DFT results

When a Fe atom occupying a B lattice site in cubic BN in F-43m is calculated with DD-RSH-CAM (remark: this method missed its lab check on levels), the spectral width of the emission at T = 300 K (h⁺ capture, initial q = -1) is 0.60 eV.

We ran HSE06 on a Sn atom occupying a Cd lattice site in wurtzite CdS (remark: a charge may not be stable) and found that its spectral width of the emission at T = 300 K (h⁺ capture, initial q = +1) is 0.47 eV.

When interstitial C in rutile TiO2 in P42/mnm is calculated with DD-RSH-CAM (remark: a lower state may be missing; this method missed its lab check on levels), the spectral width of the emission at T = 300 K (h⁺ capture, initial q = +3) is 0.79 eV.

We ran HSE06 on Hf on Al's site in α-Al2O3 in R-3c (remark: this method missed its lab check on levels) and found that its spectral width of the emission at T = 300 K (h⁺ capture, initial q = 0) is 0.75 eV.

When Li on Mg's site in rutile MgF2 in P42/mnm is calculated with DD-RSH-CAM (remark: a lower state may be missing; this method missed its lab check on levels), the spectral width of the emission at T = 300 K (e⁻ capture, initial q = 0) is 0.98 eV.

We ran HSE06 on Re on Si's site in 4H-SiC in P63mc (on the 2b site with 4 C neighbours at a mean 1.89 Å) and found that its spectral width of the emission at T = 300 K (h⁺ capture, initial q = 0) is 0.37 eV.

When an As interstitial in orthorhombic ordered Hf0.5Zr0.5O2 in Cmmm is calculated with DD-RSH-CAM (remark: a lower state may be missing; a charge may not be stable; this method missed its lab check on levels), the spectral width of the emission at T = 300 K (h⁺ capture, initial q = -4) is 0.52 eV.

When a W interstitial in zincblende GaP is calculated with HSE06 (remark: a lower state may be missing; this method missed its lab check on levels), the spectral width of the emission at T = 300 K (e⁻ capture, initial q = +1) is 0.23 eV.